formula & space group & system & method & atomic volume [Å3/atom] \\
\hline
Na$_{2}$GeBr$_{2}$Cl$_{2}$ & No. 65 & [010] axis strained uniaxially by +2% & rev-vdW-DF2 & 27.0 \\